Relaxed structures from a DFT study of these cases:
- an O vacancy with added NH near the interface of orthorhombic Hf0.5Zr0.5O2(100) on amorphous SiO2
- an O vacancy near the interface of orthorhombic Hf0.5Zr0.5O2(100) on amorphous SiO2

They can include metastable forms and reference structures, such as a clean host or a free molecule. Learned potentials proposed many of the starting structures, and made any amorphous part.

A periodic cell (HHf25NO173Si37Zr25, charge +1, net moment 1 μB), relaxed in r2SCAN:
262
Lattice="11.3069 0 0 0.0483 11.343 0 0 0 25.8547" pbc="T T T"
O 9.674 7.992 0.004
O 11.182 10.271 0.019
O 6.725 1.061 0.148
O 2.865 6.006 0.157
O 4.935 7.647 0.218
O 9.298 1.874 0.278
O 0.327 6.773 0.317
O 7.252 8.832 0.252
O 4.863 4.1 0.398
O 2.438 10.916 0.366
Zr 2.421 1.835 0.938
Zr 9.107 4.114 0.928
Hf 1.083 4.963 0.92
Hf 3.547 9.293 1.047
Zr 11.289 8.606 1.175
Hf 5.909 2.767 1.349
Zr 4.64 5.832 1.276
Zr 6.828 10.689 1.261
Hf 10.464 0.604 1.422
Hf 8.225 7.393 1.393
O 8.795 10.726 1.734
O 4.25 1.581 1.773
O 10.912 3.678 1.813
O 6.59 6.184 1.847
O 1.855 8.439 1.878
O 7.69 3.312 2.42
O 2.028 3.406 2.432
O 5.325 10.082 2.41
O 0.936 1.082 2.455
O 8.895 5.601 2.573
O 9.912 7.92 2.553
O 6.487 1.017 2.736
O 3.219 5.581 2.66
O 4.16 7.916 2.652
O 11.038 10.229 2.679
O 0.705 6.112 2.931
O 5.291 4.009 3.004
O 7.484 8.657 2.972
O 3.012 10.716 3.029
O 9.787 1.607 3.105
Zr 4.601 0.502 3.61
Zr 0.263 2.845 3.601
Zr 7.058 5.105 3.634
Zr 2.42 7.321 3.604
Zr 9.266 9.692 3.708
Hf 7.951 1.807 4.006
Hf 3.429 4.069 4.005
Hf 10.307 6.294 3.997
Hf 5.644 8.584 3.955
Hf 1.257 10.877 3.974
O 3.491 1.974 4.458
O 10.331 4.23 4.507
O 5.818 6.523 4.462
O 1.241 8.787 4.497
O 8.083 11.091 4.523
O 0.508 1.276 5.037
O 5.06 10.332 5.047
O 7.297 3.547 5.057
O 2.753 5.804 5.116
O 9.569 8.086 5.051
O 1.677 3.546 5.225
O 8.468 5.823 5.211
O 6.175 1.289 5.327
O 3.938 8.075 5.263
O 10.708 10.379 5.269
O 4.683 4.24 5.712
O 0.18 6.513 5.712
O 6.955 8.804 5.683
O 2.467 11.068 5.723
O 9.166 2.003 5.758
Zr 2.313 1.792 6.278
Zr 9.111 4.075 6.281
Zr 4.579 6.335 6.266
Zr 0.073 8.625 6.257
Zr 6.85 10.885 6.278
Hf 10.372 0.627 6.602
Hf 1.366 5.123 6.635
Hf 8.127 7.416 6.573
Hf 3.651 9.67 6.614
Hf 5.864 2.871 6.651
O 6.438 6.221 7.102
O 1.922 8.551 7.138
O 4.143 1.727 7.197
O 10.95 3.963 7.164
O 8.682 10.827 7.166
O 0.829 1.125 7.619
O 9.889 7.95 7.643
O 7.631 3.425 7.721
O 3.145 5.647 7.682
O 5.413 10.225 7.703
O 8.796 5.68 7.839
O 11.043 10.207 7.833
O 1.995 3.387 7.929
O 4.278 7.971 7.869
O 6.524 1.153 7.976
O 0.753 6.266 8.332
O 7.514 8.549 8.335
O 9.765 1.742 8.431
O 5.254 3.963 8.413
O 3.062 10.812 8.372
Zr 0.179 2.889 8.945
Zr 6.955 5.217 8.898
Zr 2.493 7.416 8.859
Zr 9.208 9.741 8.867
Zr 4.742 0.63 8.968
Hf 1.215 10.859 9.141
Hf 10.218 6.425 9.174
Hf 7.928 1.922 9.335
Hf 3.436 4.039 9.318
Hf 5.706 8.701 9.283
O 5.71 6.624 9.68
O 1.246 8.788 9.704
O 10.349 4.38 9.845
O 3.54 1.977 9.956
O 8.235 11.255 9.951
O 0.593 1.232 10.155
O 2.741 5.81 10.242
O 9.617 8.159 10.24
O 7.31 3.698 10.416
O 8.428 5.971 10.395
O 5.044 10.434 10.369
O 10.704 10.389 10.365
O 3.865 8.187 10.541
O 6.184 1.442 10.631
O 1.618 3.533 10.615
O 7.005 8.958 10.943
O 4.669 4.289 11.047
O 0.091 6.605 11.014
O 9.165 2.198 11.141
O 2.293 10.896 11.064
Zr 4.479 6.38 11.444
Zr 0.094 8.708 11.429
Zr 2.195 1.593 11.512
Zr 9.051 4.273 11.506
Hf 10.025 0.446 11.679
Zr 6.79 10.975 11.689
Hf 1.239 5.237 11.833
Hf 8.224 7.545 11.816
Hf 5.934 3.054 12.108
Hf 3.553 9.619 12.081
O 6.409 6.345 12.155
O 1.923 8.401 12.369
O 10.895 3.944 12.496
O 8.502 11.102 12.602
N 0.313 1.363 12.82
O 2.986 5.861 12.798
O 3.505 0.969 12.949
O 9.877 8.149 12.861
O 10.976 10.263 12.943
O 8.804 5.8 12.989
O 6.127 1.277 13.146
O 4.653 7.755 13.145
O 5.197 10.394 13.148
O 7.481 3.804 13.242
O 1.934 3.34 13.258
H 0.577 0.665 13.519
Si 0.318 2.908 13.49
O 7.31 8.28 13.516
O 4.565 3.426 13.575
Si 6.126 7.23 13.568
Si 4.83 0.535 13.798
O 0.797 5.865 13.758
O 2.536 9.828 13.931
Si 10.29 9.23 14.014
Si 7.845 5.154 14.159
Si 2.277 6.138 14.302
Si 3.195 3.539 14.384
O 6.512 6.021 14.619
O 0.258 8.643 14.807
O 11.143 2.877 14.986
O 2.557 7.472 15.148
Si 1.825 8.908 15.087
O 9.181 9.589 15.123
O 2.933 4.929 15.156
O 4.752 0.695 15.418
O 2.859 2.375 15.463
O 8.736 4.996 15.49
O 0.366 0.379 15.941
Si 11.082 1.855 16.241
Si 4.092 1.861 16.379
O 5.038 3.186 16.537
O 9.551 7.364 16.466
O 1.832 9.649 16.536
O 9.519 1.652 16.588
Si 9.239 8.952 16.636
Si 9.428 5.777 16.748
O 10.815 5.017 17.104
Si 0.589 10.548 17.083
O 7.479 3.11 17.308
O 10.51 9.713 17.329
O 0.554 2.628 17.421
O 7.83 9.164 17.449
Si 6.022 3.612 17.757
O 3.654 1.418 17.876
Si 8.679 2.204 17.856
O 8.613 5.586 18.109
Si 11.072 3.822 18.187
O 6.077 5.186 18.166
O 0.947 11.309 18.463
O 8.054 0.954 18.651
O 9.701 3.117 18.735
Si 7.103 8.933 18.915
O 5.551 2.757 19.043
Si 7.328 5.828 19.02
O 5.485 9.075 19.182
Si 4.242 1.859 19.346
O 7.332 7.399 19.324
O 0.658 4.33 19.398
O 1.292 6.909 19.696
O 7.82 9.982 19.916
Si 0.347 10.954 19.93
Si 8.471 0.092 19.952
O 10.103 11.297 19.984
O 4.699 0.535 20.123
O 0.545 9.373 20.053
O 3.287 2.671 20.391
O 7.473 5.065 20.428
Si 1.172 5.453 20.4
O 3.088 8.755 20.398
Si 1.555 8.252 20.57
Si 4.697 8.803 20.6
O 2.641 5.116 20.947
O 1.014 0.429 21.109
O 8.04 0.916 21.249
O 5.089 4.355 21.206
O 5.185 7.443 21.34
Si 3.575 3.912 21.434
Si 4.7 0.165 21.706
Si 6.589 4.617 21.703
O 0.178 5.55 21.677
O 5.082 9.939 21.694
O 1.084 7.966 22.101
O 7.238 3.264 22.277
O 3.278 0.423 22.371
Si 7.265 1.666 22.416
Si 1.702 0.649 22.541
O 5.773 1.057 22.517
O 6.498 5.773 22.837
Si 0.451 6.652 22.835
Si 5.46 7.02 22.884
O 3.386 3.67 23.031
O 1.4 2.129 23.131
O 4.084 6.677 23.649
O 10.396 6.803 23.683
O 6.165 8.221 23.739
O 1.231 10.922 23.657
O 8.1 1.384 23.779
O 1.604 6.217 23.865
Si 2.508 2.844 24.116
Si 2.823 6.944 24.66
O 3.305 1.725 24.955
O 2.651 8.474 25.161
Si 5.874 8.674 25.244
Si 1.136 11.1 25.244
Si 7.924 1.896 25.273
Si 10.181 6.448 25.263
O 1.867 3.58 25.471
O 10.676 4.794 25.503
O 7.431 3.399 25.631
O 5.202 10.1 25.632
O 0.588 1.225 25.776
O 8.633 5.899 25.809

A periodic cell (HHf25NO173Si37Zr25), relaxed in r2SCAN:
262
Lattice="11.3069 0 0 0.0483 11.343 0 0 0 25.8547" pbc="T T T"
O 9.674 7.987 0.003
O 11.176 10.268 0.029
O 6.721 1.061 0.149
O 2.864 6.008 0.144
O 4.932 7.652 0.224
O 9.298 1.867 0.263
O 0.336 6.778 0.304
O 7.253 8.838 0.256
O 4.869 4.11 0.387
O 2.434 10.921 0.369
Zr 9.107 4.112 0.933
Hf 1.087 4.974 0.945
Zr 2.413 1.837 0.951
Hf 3.546 9.306 1.069
Zr 11.288 8.602 1.184
Hf 5.902 2.772 1.347
Zr 4.636 5.835 1.281
Zr 6.828 10.694 1.273
Hf 10.457 0.606 1.43
Hf 8.222 7.392 1.396
O 8.791 10.732 1.734
O 4.247 1.586 1.771
O 10.911 3.673 1.811
O 6.588 6.187 1.842
O 1.856 8.435 1.872
O 7.683 3.312 2.414
O 2.021 3.403 2.435
O 5.321 10.077 2.411
O 0.933 1.08 2.453
O 3.195 5.576 2.643
O 8.892 5.601 2.57
O 9.908 7.919 2.554
O 6.477 1.019 2.736
O 4.156 7.911 2.656
O 11.032 10.23 2.68
O 0.693 6.112 2.919
O 5.283 4.023 2.99
O 7.482 8.659 2.967
O 3.01 10.71 3.013
O 9.779 1.612 3.099
Zr 4.597 0.501 3.619
Zr 0.257 2.845 3.611
Zr 7.057 5.109 3.64
Zr 2.42 7.322 3.616
Zr 9.265 9.692 3.719
Hf 7.942 1.809 4.013
Hf 3.426 4.072 4.007
Hf 10.302 6.295 4.005
Hf 5.646 8.583 3.964
Hf 1.255 10.876 3.976
O 3.49 1.979 4.445
O 10.327 4.233 4.502
O 5.817 6.522 4.454
O 1.236 8.786 4.485
O 8.081 11.094 4.516
O 0.504 1.275 5.024
O 5.06 10.334 5.043
O 7.291 3.552 5.052
O 2.752 5.804 5.106
O 9.567 8.088 5.052
O 1.675 3.547 5.22
O 8.469 5.825 5.209
O 6.178 1.29 5.327
O 3.939 8.075 5.259
O 10.712 10.378 5.266
O 9.162 2.008 5.748
O 4.679 4.24 5.705
O 0.185 6.516 5.702
O 6.955 8.804 5.677
O 2.475 11.07 5.707
Zr 2.31 1.794 6.283
Zr 9.104 4.078 6.293
Zr 4.579 6.335 6.278
Zr 0.07 8.628 6.267
Zr 6.852 10.889 6.295
Hf 10.363 0.629 6.607
Hf 1.363 5.123 6.639
Hf 8.127 7.421 6.588
Hf 3.656 9.674 6.619
Hf 5.856 2.871 6.664
O 6.439 6.219 7.095
O 1.927 8.552 7.116
O 4.136 1.729 7.184
O 10.946 3.962 7.152
O 8.683 10.821 7.154
O 0.828 1.124 7.594
O 9.898 7.949 7.641
O 7.629 3.426 7.72
O 3.139 5.652 7.67
O 5.418 10.224 7.695
O 8.792 5.685 7.84
O 11.036 10.216 7.83
O 1.99 3.392 7.923
O 4.281 7.971 7.861
O 6.507 1.168 7.979
O 0.751 6.261 8.326
O 7.522 8.545 8.327
O 9.758 1.737 8.416
O 5.245 3.968 8.411
O 3.064 10.812 8.362
Zr 6.959 5.211 8.908
Zr 2.492 7.414 8.856
Zr 9.218 9.749 8.9
Zr 4.729 0.643 8.996
Zr 0.178 2.89 8.95
Hf 1.214 10.845 9.137
Hf 10.219 6.435 9.185
Hf 3.426 4.016 9.34
Hf 5.718 8.711 9.28
Hf 7.93 1.91 9.352
O 5.718 6.622 9.669
O 1.233 8.78 9.655
O 10.326 4.371 9.824
O 3.534 1.989 9.945
O 8.173 11.233 9.898
O 0.599 1.22 10.102
O 2.748 5.818 10.243
O 9.615 8.164 10.237
O 7.305 3.701 10.422
O 8.432 5.973 10.403
O 5.051 10.434 10.351
O 10.722 10.395 10.388
O 3.893 8.191 10.514
O 1.601 3.556 10.615
O 6.185 1.446 10.652
O 7.012 8.952 10.94
O 0.066 6.587 11.007
O 9.175 2.198 11.126
O 4.675 4.296 11.053
O 2.29 10.873 11.076
Zr 4.491 6.38 11.43
Zr 9.07 4.269 11.507
Zr 0.18 8.695 11.468
Zr 2.109 1.589 11.577
Hf 10.142 0.484 11.728
Zr 6.808 10.969 11.702
Hf 8.258 7.558 11.816
Hf 1.25 5.269 11.86
Hf 5.931 3.056 12.121
O 6.414 6.375 12.149
Hf 3.504 9.557 12.052
O 1.919 8.399 12.327
O 10.889 4.04 12.539
O 8.522 11.15 12.57
N 0.367 1.44 12.695
O 3.022 5.883 12.81
O 9.907 8.156 12.879
O 3.459 1.001 13.017
O 8.794 5.82 12.998
O 11.005 10.282 12.986
O 4.652 7.784 13.137
O 5.143 10.401 13.131
O 6.107 1.28 13.163
O 1.933 3.42 13.274
O 7.472 3.819 13.254
Si 0.323 2.896 13.434
O 7.314 8.318 13.505
O 4.572 3.47 13.593
Si 6.132 7.266 13.55
Si 4.804 0.536 13.797
O 0.827 5.978 13.77
Si 10.298 9.252 14.022
Si 7.831 5.176 14.157
Si 2.314 6.22 14.295
O 2.557 10.046 14.269
H 2.16 10.932 14.289
Si 3.193 3.607 14.386
O 6.507 6.061 14.614
O 11.134 2.858 14.937
O 0.246 8.686 14.879
O 2.605 7.574 15.137
O 9.159 9.593 15.116
O 2.953 5.006 15.167
Si 1.781 8.946 15.258
O 4.733 0.702 15.428
O 2.874 2.447 15.482
O 8.703 5.013 15.508
O 0.406 0.351 15.967
Si 11.124 1.851 16.19
Si 4.1 1.886 16.375
O 9.511 7.379 16.494
O 9.566 1.64 16.571
O 5.088 3.176 16.554
Si 9.168 8.965 16.626
Si 9.417 5.785 16.753
O 1.707 9.576 16.758
O 10.82 5.038 17.082
Si 0.479 10.567 17.169
O 0.599 2.66 17.353
O 7.523 3.067 17.355
O 7.738 9.161 17.411
O 10.378 9.766 17.379
Si 6.064 3.575 17.782
O 3.65 1.445 17.877
Si 8.751 2.174 17.856
Si 11.116 3.832 18.143
O 8.642 5.569 18.14
O 6.106 5.149 18.186
O 0.697 0.076 18.515
O 8.182 0.896 18.646
O 9.771 3.1 18.722
Si 7.052 8.92 18.89
Si 7.346 5.816 19.033
O 5.577 2.723 19.067
O 5.44 9.056 19.178
O 7.312 7.392 19.297
Si 4.24 1.86 19.352
O 0.7 4.344 19.358
O 1.308 6.916 19.692
O 7.764 9.963 19.898
Si 8.443 0.053 19.992
O 0.602 9.396 20.002
Si 0.293 10.964 20.003
O 4.661 0.524 20.131
O 10.046 11.183 20.241
O 3.299 2.684 20.401
Si 1.184 5.456 20.388
O 7.489 5.083 20.459
O 3.094 8.745 20.459
Si 1.556 8.256 20.573
Si 4.702 8.802 20.623
O 2.646 5.124 20.956
O 1.007 0.451 21.136
O 7.912 0.926 21.216
O 5.095 4.377 21.21
Si 3.583 3.924 21.445
O 5.213 7.448 21.354
Si 4.68 0.166 21.718
Si 6.591 4.633 21.722
O 0.18 5.55 21.657
O 5.106 9.949 21.7
O 1.021 7.986 22.084
O 7.225 3.275 22.298
O 3.258 0.388 22.39
Si 7.215 1.677 22.427
O 5.714 1.094 22.542
Si 1.692 0.656 22.57
Si 0.435 6.653 22.824
O 6.501 5.779 22.864
Si 5.467 7.029 22.903
O 3.394 3.678 23.041
O 1.408 2.142 23.145
O 4.083 6.69 23.647
O 10.383 6.782 23.678
O 1.206 10.927 23.67
O 8.075 1.373 23.77
O 1.608 6.242 23.838
O 6.168 8.233 23.752
Si 2.518 2.854 24.135
Si 2.819 6.958 24.66
O 3.311 1.729 24.963
O 2.653 8.487 25.158
Si 7.919 1.892 25.27
Si 10.182 6.443 25.267
Si 5.87 8.682 25.258
Si 1.127 11.1 25.26
O 1.872 3.586 25.484
O 10.681 4.796 25.512
O 7.432 3.398 25.622
O 5.199 10.108 25.639
O 0.583 1.228 25.779
O 8.633 5.895 25.808

A periodic cell (HHf25NO173Si37Zr25, charge +4), relaxed in r2SCAN:
262
Lattice="11.3069 0 0 0.0483 11.343 0 0 0 25.8547" pbc="T T T"
O 11.177 10.248 0.029
O 2.833 5.979 0.141
O 6.727 1.004 0.163
O 4.923 7.627 0.193
O 7.241 8.791 0.243
O 9.293 1.81 0.273
O 0.301 6.718 0.31
O 4.84 4.03 0.435
O 2.435 10.886 0.373
Zr 2.441 1.794 0.909
Zr 9.111 4.048 0.905
Hf 1.067 4.909 0.89
Hf 3.53 9.241 1.002
Zr 11.277 8.559 1.144
Zr 4.627 5.805 1.216
Zr 6.829 10.634 1.262
Hf 10.468 0.556 1.423
Hf 5.922 2.703 1.353
Hf 8.216 7.34 1.364
O 4.258 1.513 1.79
O 10.915 3.619 1.827
O 6.577 6.122 1.843
O 8.802 10.673 1.752
O 1.839 8.398 1.881
O 7.708 3.251 2.433
O 2.045 3.352 2.44
O 5.326 10.047 2.429
O 0.939 1.028 2.492
O 9.91 7.862 2.531
O 8.901 5.539 2.559
O 4.162 7.875 2.622
O 3.268 5.535 2.656
O 11.04 10.173 2.701
O 6.511 0.958 2.76
O 0.723 6.052 2.934
O 7.483 8.612 2.96
O 9.8 1.546 3.138
O 5.316 3.894 3.053
O 3.006 10.664 3.09
Zr 4.601 0.449 3.596
Zr 0.282 2.776 3.589
Zr 7.062 5.032 3.595
Zr 2.418 7.278 3.56
Zr 9.265 9.628 3.679
Hf 5.634 8.539 3.919
Hf 7.97 1.739 4.01
Hf 3.44 4.004 3.97
Hf 10.312 6.232 3.958
Hf 1.247 10.825 3.991
O 3.49 1.904 4.503
O 10.342 4.159 4.528
O 5.825 6.469 4.453
O 1.232 8.726 4.509
O 8.114 11.029 4.565
O 9.59 8.017 5.021
O 0.51 1.223 5.121
O 7.322 3.475 5.08
O 2.768 5.746 5.099
O 5.067 10.284 5.067
O 1.679 3.493 5.215
O 8.465 5.749 5.171
O 3.937 8.033 5.237
O 10.698 10.319 5.34
O 6.196 1.219 5.354
O 4.686 4.161 5.73
O 0.168 6.443 5.727
O 6.97 8.755 5.656
O 9.173 1.912 5.84
O 2.442 11.008 5.785
Zr 9.126 4.003 6.234
Zr 4.603 6.276 6.191
Zr 2.329 1.738 6.267
Zr 0.08 8.558 6.252
Zr 6.875 10.809 6.251
Hf 8.146 7.346 6.487
Hf 5.886 2.801 6.629
Hf 1.399 5.07 6.582
Hf 3.664 9.622 6.581
Hf 10.384 0.532 6.675
O 6.444 6.142 7.08
O 1.943 8.476 7.117
O 4.178 1.624 7.223
O 10.961 3.914 7.208
O 8.657 10.76 7.288
O 9.876 7.903 7.605
O 3.179 5.599 7.662
O 5.439 10.155 7.726
O 0.848 1.068 7.765
O 7.658 3.362 7.761
O 8.819 5.603 7.779
O 4.322 7.914 7.828
O 2.034 3.334 7.873
O 11.025 10.166 7.975
O 6.552 1.083 8.051
O 0.803 6.21 8.348
O 7.509 8.387 8.256
O 5.311 3.902 8.406
O 3.081 10.691 8.441
O 9.779 1.69 8.601
Zr 6.971 5.181 8.832
Zr 2.535 7.414 8.8
Zr 0.187 2.847 8.9
Zr 9.114 9.614 8.927
Zr 4.761 0.532 8.962
Hf 10.242 6.313 9.056
Hf 3.499 4.035 9.179
Hf 5.715 8.605 9.21
Hf 1.226 10.822 9.237
Hf 7.866 1.955 9.385
O 5.678 6.537 9.688
O 1.317 8.768 9.694
O 3.606 1.969 9.859
O 10.375 4.314 9.879
O 9.734 8.018 10.127
O 8.417 0.019 10.229
O 2.773 5.783 10.191
O 8.421 5.94 10.335
O 0.544 1.252 10.465
O 1.706 3.475 10.484
O 7.237 3.705 10.471
O 3.91 8.137 10.535
O 5.238 10.298 10.452
O 7.421 9.128 10.578
O 10.839 10.285 10.589
O 6.194 1.331 10.684
O 0.061 6.479 11.042
O 4.586 4.26 11.079
O 2.555 11.047 11.087
O 9.059 2.292 11.297
Hf 10.059 0.61 11.432
Zr 0.187 8.499 11.414
Zr 2.448 1.701 11.474
Zr 9.034 4.338 11.536
Hf 1.336 5.118 11.549
Zr 4.462 6.347 11.458
Hf 8.281 7.592 11.618
Zr 6.806 10.854 11.694
O 6.416 6.637 12.083
Hf 5.912 3.058 12.171
Hf 3.51 9.568 12.157
O 1.865 8.491 12.314
O 10.969 3.999 12.457
O 9.77 8.468 12.71
O 4.04 1.625 12.773
O 2.682 6.075 12.753
O 8.883 5.992 12.944
O 9.168 10.935 12.915
O 7.132 8.812 13.069
O 5.109 10.618 13.101
O 6.489 1.293 13.238
O 7.436 4.08 13.215
O 4.575 7.868 13.181
O 0.146 0.705 13.26
O 1.982 3.583 13.306
N 1.351 0.862 13.412
Si 6.149 7.592 13.441
O 4.748 3.911 13.662
Si 5.042 0.757 13.79
Si 9.725 9.678 13.827
Si 0.413 3.982 13.885
O 2.57 10.277 13.972
Si 7.874 5.417 14.128
O 11.338 9.649 14.147
O 0.627 5.569 14.194
Si 2.116 6.308 14.309
H 1.58 0.875 14.428
Si 3.348 3.854 14.411
O 6.721 6.532 14.545
O 11.133 2.89 14.827
O 1.947 7.776 14.849
Si 1.521 9.351 14.814
O 3.024 5.276 15.146
O 8.83 9.524 15.133
O 4.803 0.933 15.377
O 2.949 2.641 15.41
O 8.726 5.165 15.466
O 0.272 0.542 15.95
Si 11.001 2.018 16.198
Si 4.132 2.065 16.384
O 1.445 9.694 16.391
O 9.437 1.893 16.506
O 9.612 7.473 16.481
O 5.046 3.398 16.58
Si 9.064 8.993 16.663
Si 9.396 5.899 16.787
O 10.77 5.106 17.1
Si 0.364 10.682 17.077
O 0.543 2.784 17.317
O 10.238 9.938 17.265
O 7.469 3.292 17.379
O 7.663 9.081 17.473
O 3.644 1.551 17.83
Si 6.009 3.763 17.846
Si 8.655 2.34 17.862
O 8.564 5.744 18.129
Si 11.074 3.917 18.187
O 6.042 5.323 18.281
O 0.739 0.04 18.457
O 8.083 1.029 18.58
O 9.723 3.195 18.743
Si 6.99 8.956 18.978
O 5.539 2.816 19.058
Si 7.322 5.927 19.129
O 5.37 9.034 19.178
Si 4.22 1.923 19.341
O 0.722 4.37 19.358
O 7.333 7.48 19.517
O 1.277 6.935 19.687
Si 8.393 0.175 19.922
O 7.66 10.114 19.873
Si 0.249 10.966 19.943
O 0.47 9.383 19.982
O 10.006 11.279 20.041
O 4.654 0.571 20.079
O 3.264 2.726 20.383
Si 1.191 5.484 20.398
O 2.996 8.822 20.444
O 7.501 5.066 20.474
Si 1.473 8.285 20.564
Si 4.603 8.814 20.614
O 2.652 5.169 20.973
O 0.948 0.414 21.115
O 7.965 1.063 21.174
O 5.096 4.373 21.229
O 5.079 7.449 21.347
Si 3.574 3.949 21.443
O 0.16 5.543 21.645
Si 4.665 0.191 21.666
Si 6.59 4.643 21.746
O 5.052 9.967 21.664
O 0.966 7.994 22.085
O 3.24 0.439 22.331
Si 7.216 1.705 22.415
O 7.211 3.309 22.382
Si 1.668 0.638 22.53
O 5.725 1.091 22.488
O 6.484 5.825 22.848
Si 0.393 6.648 22.805
Si 5.414 7.039 22.874
O 3.369 3.671 23.034
O 1.373 2.111 23.141
O 4.061 6.659 23.666
O 10.342 6.741 23.669
O 6.115 8.259 23.708
O 1.227 10.903 23.659
O 8.059 1.336 23.761
O 1.558 6.227 23.834
Si 2.501 2.82 24.098
Si 2.78 6.919 24.638
O 3.306 1.7 24.943
Si 10.158 6.393 25.244
O 2.609 8.446 25.166
Si 5.863 8.664 25.224
Si 1.133 11.073 25.241
Si 7.916 1.835 25.26
O 1.866 3.542 25.468
O 10.666 4.734 25.496
O 7.422 3.337 25.647
O 5.192 10.079 25.655
O 0.593 1.194 25.802
O 8.621 5.84 25.806
O 9.657 7.945 25.842
